First-principles data

An isolated sheet of YInI₆ (space group C2) (2L) was studied in HISS, where its CBM depth below vacuum equals 4.44 eV.

Within HSEsol, a neutral Se-on-Pb antisite in a sheet of PbSnSe2 (36-atom cell) (remark: doubtful) is found to have a CBM depth below vacuum of 4.90 eV.